Computed values

rev-vdW-DF2 gives CH2CHCCH* dissociation to CH2CHCC* + H* on the Ti5Si3(0001) surface exposing both Si and Ti (remark: this method missed its lab check; the program warned about an electronic state) an activation energy from the adsorbed reactant of 1.41 eV and a transition-state level on the energy profile, with the gas-phase reactant as zero of -3.28 eV.

optB88-vdW//rev-vdW-DF2 gives the reaction AlClF* → AlCl* + F* on Al/Ru-terminated RuAl(110) (remark: the same calculation in rev-vdW-DF2 missed its lab check) an activation energy from the adsorbed reactant of 0.57 eV.

optB88-vdW//rev-vdW-DF2 gives the reaction Sc(MeCp)3* → Sc(cyclo[C(CH2)CHCHCHCH])(MeCp)2* + H* on Sc/Si-terminated ScSi(010) (axes c < a < b) (remark: the same calculation in rev-vdW-DF2 missed its lab check; an adsorbed state has a lower form, perhaps behind a barrier) an activation energy from the adsorbed reactant of 0.93 eV.

optB88-vdW//rev-vdW-DF2 predicts that the dissociation of adsorbed CH3CH2I into CH2CH2I* and H* on Ir(111) bearing 1.9 hexafluoroacetylacetonate per nm² (1.61 nm² cell, hfac: hexafluoroacetylacetonate) (remark: the same calculation in rev-vdW-DF2 missed its lab check on clean surfaces' barriers) has an activation energy from the adsorbed reactant of 0.89 eV and a reverse Ea relative to isolated adsorbed products of 0.76 eV.

rev-vdW-DF2 predicts that the elementary step H2* → 2 H* on the Al/Ir-terminated (110) surface of IrAl bearing 8.8 preadsorbed Cl per nm² (1.02 nm² surface supercell) (remark: this method missed its lab check on clean surfaces' barriers; the barrier may be too low, as DFT didn't follow the whole path) has an activation energy from the adsorbed reactant of 1.59 eV and a transition-state level on the energy profile, with the gas-phase reactant as zero of 1.53 eV.

r2SCAN+rVV10//rev-vdW-DF2 gives the formation of Mo(NH3)(PF3)3* and PF3* from Mo(NH3)(PF3)4* on the Mo/N-terminated (001) facet of β-phase Mo2N (remark: the same calculation in rev-vdW-DF2 missed its lab check; only an estimate, as no saddle converged) an activation energy from the adsorbed reactant of 0.27 eV.

optB88-vdW//rev-vdW-DF2 gives the rearrangement of Hf(NH2)Cl2* into Hf(HCl)(NH)Cl* on the Hf/N termination of HfN(100) (remark: the same calculation in rev-vdW-DF2 missed its lab check; the path's real top is probably higher; only an estimate, as no saddle converged) an activation energy from the adsorbed reactant of 2.22 eV.

RPBE//rev-vdW-DF2 predicts that the reaction HCO* → CO* + H* on Al/Cu-terminated η2-CuAl(001) (axes b < c < a) has an activation energy from the adsorbed reactant of 0.71 eV.

rev-vdW-DF2 predicts that HCOOH* → CHOH* + O* on Ru(10-15) with 1.2 2,3-dimethylbutadiene molecules per nm² preadsorbed (1.69 nm² cell, dmbd: 2,3-dimethylbutadiene) (remark: this method missed its lab check on clean surfaces' barriers; an adsorbed state may be short-lived) has an activation energy from the adsorbed reactant of 0.75 eV.

r2SCAN+rVV10//rev-vdW-DF2 predicts that dissociation of adsorbed Al(CH3)2ClF into Al(CH3)2Cl* and F* on Al-terminated ZrAl3(110) (D0₂₃ structure) (remark: the same calculation in rev-vdW-DF2 missed its lab check) has an activation energy from the adsorbed reactant of 1.05 eV.

RPBE//rev-vdW-DF2 gives PtF6(ads) → PtF5(ads) + F(ads) on the Pt(111) surface an activation energy from the adsorbed reactant of 0.94 eV and a transition-state level on the energy profile, with the gas-phase reactant as zero of -1.25 eV.

r2SCAN+rVV10//rev-vdW-DF2 gives the reaction Si2Cl6* → 2 SiCl3* on Si-terminated IrSi(011) (axes b < a < c) precovered with 2.5 CH2CHCH2 per nm² (1.57 nm² cell) (remark: the same calculation in rev-vdW-DF2 missed its lab check on clean surfaces' barriers; the barrier may be too high, as the path starts above the reactants' lowest state; the barrier may be too low, as DFT didn't follow the whole path) an activation energy from the adsorbed reactant of 2.86 eV and a transition-state level on the energy profile, with the gas-phase reactant as zero of 2.29 eV.

optB88-vdW//rev-vdW-DF2 predicts that the reaction MoI4* → MoI3* + I* on Si-terminated tetragonal MoSi2(112) precovered with 6.5 CH3 per nm² (1.24 nm² cell) (remark: the same calculation in rev-vdW-DF2 missed its lab check on clean surfaces' barriers; the surface itself rearranges; the layer has a lower arrangement that the search missed; the barrier may be far too high, as the path may not begin at the reactant's lowest pose; the layer rearranges into a higher form than its reference, and a lower one may exist; close to its periodic image, so may depend on the cell's size; may include a further rebuilding of the surface; getting through the layer probably has a higher barrier) has an activation energy from the adsorbed reactant of 1.06 eV.

RPBE//rev-vdW-DF2 predicts that SiCl2I* dissociation to SiClI* + Cl* on the CoSi2(110) surface exposing both Co and Si has an activation energy from the adsorbed reactant of 0.50 eV.

optB88-vdW//rev-vdW-DF2 predicts that *N2H4 → *NH2NH + *H on C6H6*-precovered Mo(110), 1.1 C6H6* nm⁻² (1.75 nm² surface supercell) (remark: the same calculation in rev-vdW-DF2 missed its lab check on clean surfaces' barriers) has an activation energy from the adsorbed reactant of 0.51 eV and a reverse Ea relative to isolated adsorbed products of 1.89 eV.

RPBE//rev-vdW-DF2 gives the dissociation step *CH3C(C)(CH3)NH2 → *CH3C(C)CH3 + *NH2 on the (110) facet of W an activation energy from the adsorbed reactant of 0.93 eV.

RPBE//rev-vdW-DF2 gives CCCHC(C)O* → CCCHCC* + O* on Al/Cu-terminated θ-CuAl2(101) (remark: the surface itself rearranges; a much lower path may exist) an activation energy from the adsorbed reactant of 1.44 eV.

optB88-vdW//rev-vdW-DF2 gives SiH3CH3* → SiH2CH3* + H* on Ru/Si-terminated RuSi(110) (CsCl-type) with 7.2 Cl per nm² already adsorbed (0.97 nm² surface supercell) (remark: the same calculation in rev-vdW-DF2 missed its lab check on clean surfaces' barriers; the layer rearranges into a higher form than its reference, and a lower one may exist; the surface itself rearranges) an activation energy from the adsorbed reactant of 0.47 eV.

r2SCAN+rVV10//rev-vdW-DF2 gives the reaction Al(CH3)2Cl* → Al(CH3)Cl* + CH3* on Al/Rh-terminated RhAl(110) precovered with 11.9 F per nm² (1.01 nm² cell) (remark: the same calculation in rev-vdW-DF2 missed its lab check on clean surfaces' barriers; the surface itself rearranges; the layer rearranges into a higher form than its reference, and a lower one may exist; an adsorbed state may be short-lived; it may split as it lands; the layer has a lower arrangement that the search missed; the saddle has no imaginary mode on a rigid slab; may include a further rebuilding of the surface) an activation energy from the adsorbed reactant of 0.01 eV.

rev-vdW-DF2 predicts that the surface reaction Rh(CH2CHCH2)(CO)2* → Rh(CH2CCH2)(CO)2* + H* over MnP-structured RhSi(011), Si-terminated, axes b < a < c, with a preadsorbed Cl density of 7.6 per nm² (1.58 nm² surface supercell) (remark: this method missed its lab check on clean surfaces' barriers; the layer rearranges into a higher form than its reference, and a lower one may exist; the barrier may be too low, as DFT didn't follow the whole path) has an activation energy from the adsorbed reactant of 1.09 eV, a transition-state level on the energy profile, with the gas-phase reactant as zero of -0.14 eV and a transition-state destabilisation relative to the clean surface, both energies referenced to the gas (positive = less stable) of 0.87 eV.

rev-vdW-DF2 gives HCO(ads) → CO(ads) + H(ads) on the Rh(100) surface (remark: this method missed its lab check) an activation energy from the adsorbed reactant of 0.51 eV.

RPBE//rev-vdW-DF2 gives splitting of chemisorbed H2O into adsorbed OH and a hydrogen adatom on Al-terminated Ni2Al3(10-11) an activation energy from the adsorbed reactant of 0.30 eV and a transition-state level on the energy profile, with the gas-phase reactant as zero of -0.12 eV.

optB88-vdW//rev-vdW-DF2 predicts that the reaction MoOBr* → MoBr* + O* on Si-terminated Mo3Si(110) precovered with 17.7 Si per nm² (1.35 nm² cell) (remark: the same calculation in rev-vdW-DF2 missed its lab check on clean surfaces' barriers; the surface itself rearranges; the saddle has no imaginary mode on a rigid slab; the search may have missed a lower arrangement of the layer) has an activation energy from the adsorbed reactant of 0.51 eV.

r2SCAN+rVV10//rev-vdW-DF2 predicts that the reaction Ti(N(CH3)2)2Cl2* → Ti(CH3NCH2)(N(CH3)2)Cl2* + H* on Si-terminated C54-TiSi2(111) precovered with 8.8 Cl per nm² (1.36 nm² surface supercell) (remark: the same calculation in rev-vdW-DF2 missed its lab check on clean surfaces' barriers; the surface itself rearranges; the layer rearranges into a lower form than its reference; the barrier may be too high, as the path starts above the reactants' lowest state; counts from the reactant's rearranged layer; the top may be too high, as its layer is in a higher form than the reactant's; the search may have missed a lower arrangement of the layer; may include a further rebuilding of the surface) has an activation energy from the adsorbed reactant of 1.75 eV.

r2SCAN+rVV10//rev-vdW-DF2 gives Si3H8* scission to SiH3SiHSiH3* + H* over Ni-terminated δ-phase Ni2Si (100) (lattice axes b < a < c) carrying 5.7 preadsorbed CO per nm² (1.05 nm² surface supercell) (remark: the same calculation in rev-vdW-DF2 missed its lab check on clean surfaces' barriers; the layer rearranges into a higher form than its reference, and a lower one may exist; it may split as it lands) an activation energy from the adsorbed reactant of 0.47 eV.

rev-vdW-DF2 predicts that TaF5* → TaF4* + F* on I-precovered, Si-terminated TaSi2(10-12) (6.5 I/nm²) (1.53 nm² surface supercell) (remark: this method missed its lab check on clean surfaces' barriers; the surface itself rearranges; an adsorbed state may be short-lived; the search may have missed a lower arrangement of the layer) has an activation energy from the adsorbed reactant of 1.51 eV.

RPBE//rev-vdW-DF2 gives splitting of chemisorbed AlH(CH3)2Cl into adsorbed AlH(CH3)2 and a chlorine adatom on Al-terminated NiAl(100) (remark: a bond is so stretched that an adsorbate may be little more than its pieces) an activation energy from the adsorbed reactant of 0.24 eV.

rev-vdW-DF2 gives the decomposition of adsorbed SiH3N(CH3)2 to adsorbed SiH2N(CH3)2 and adsorbed H on silicon-terminated NbSi2(10-12) with 13.7 preadsorbed silicon atoms per square nanometer (1.53 nm² surface supercell) (remark: this method missed its lab check on clean surfaces' barriers; the surface itself rearranges; the layer has a lower arrangement that the search missed; the barrier may be too high, as the path starts above the reactants' lowest state) an activation energy from the adsorbed reactant of 0.90 eV.